Calculated properties

thermal (non-plasma) ALD of MoSi2 on the Mo/Si-terminated tetragonal MoSi2(110) surface, MoBr4 first, then SiCl4, then H2, doses: 10 Pa for 2 s then 100 Pa for 10 s then 100 Pa for 10 s, with 5 s purges by a mean-field microkinetic model on RPBE//rev-vdW-DF2 (worse than guessing on published processes) (remark: this model missed its lab check; growth from the precursor alone may be false; no growth of MoSi2; that may be false, as this functional puts deposition too far uphill) → net Mo growth per cycle (100 °C) 0.00 atoms/nm², net Si growth per cycle (100 °C) -0.11 atoms/nm², net Mo growth per cycle (200 °C) 0.061 atoms/nm², net Si growth per cycle (200 °C) 0.036 atoms/nm²